Computed values

PbTi(PO₄)₂ (C2/c), hole carriers / r2SCAN + spin-orbit coupling / Seebeck coefficient at 300 K (doping 1e+18 per cm³): 693 μV/K / Seebeck coefficient at 300 K (doping 1e+19 per cm³): 495 μV/K / Seebeck coefficient at 300 K (doping 1e+20 per cm³): 301 μV/K / Seebeck coefficient at 300 K (doping 1e+21 per cm³): 128 μV/K